Computed values

formula, case, functional, remark, result
P21/c monoclinic phase of Hf0.5Zr0.5O2 with Mg dopants at 6.25% of cation sites and charge-neutralizing O vacancies at 3.12% of sites, "epitaxially strained to the (111) plane of the polar phase at 0% biaxial strain, in its own lowest-energy orientation, single Hf15Zr15Mg2O62 SQS", r2SCAN+rVV10, the monoclinic phase is strongly distorted, mean bond length of Mg 2.089 Å
NaCl-type MgO–ZnO superlattice with (111) orientation, "period: 1 + 1 cation planes, stress: zero, space group: R-3m", r2SCAN+rVV10, not checked against measurements, mean bond length of Mg 2.091 Å; shortest bond of Mg 2.091 Å; effective coordination number of Mg 6; largest displacement of Mg from its ideal site 0.00 Å; mean bond length of Zn 2.133 Å; shortest bond of Zn 2.133 Å
"hafnium-substituted rock-salt MgO with 2 Mg vacancies, 2 Hf for Mg per 16 formula units", "lowest-energy config. found, stress = 0, SG C2/m", r2SCAN+rVV10, not checked against measurements, mean bond length of Mg 2.091 Å; shortest bond of Mg 1.989 Å; effective coordination number of Mg 5.8; largest displacement of Mg from its ideal site 0.15 Å; mean bond length of Hf 2.079 Å; shortest bond of Hf 1.983 Å